Computed values

At the r2SCAN+rVV10 level, the reaction [C4H7O2]* + Ru(tmm)(CO)3 → [C4H7O2]Ru(tmm)(CO)2* + CO (Ru(tmm)(CO)3 = tricarbonyl(trimethylenemethane)ruthenium) at a full inhibitor layer of butanoic acid (bound by nPrCOOH + NH2* → C4H7O2* + NH3; 4.3 per nm²), less one molecule per cell, on amorphous Si3N4 with surface densities of 4.3 NH2 and 4.3 NH per nm² (slab cell with a surface area of 1.16 nm²) (remark: an unconfirmed saddle; one patch of a glass that a learned potential made; the slab has a lower form) shows a Ru–O distance between the reacting atoms in the transition state of 2.79 Å and a Ru–C distance between the reacting atoms in the transition state of 2.74 Å. According to r2SCAN+rVV10, the reaction Ru(tmm)(CO)3 → Ru(tmm)(CO)2* + CO (Ru(tmm)(CO)3 = tricarbonyl(trimethylenemethane)ruthenium) at a full inhibitor layer of butanoic acid (bound by nPrCOOH + OH* → C4H7O2* + H2O; 3.4 per nm²) on amorphous SiO2 surface with an OH density of 4.1 nm⁻² (slab cell with a surface area of 1.45 nm²) (remark: an unconfirmed saddle; one patch of a glass that a learned potential made; the slab has a lower form) has a Ru–O distance between the reacting atoms in the transition state of 2.97 Å and a Ru–C distance between the reacting atoms in the transition state of 3.09 Å.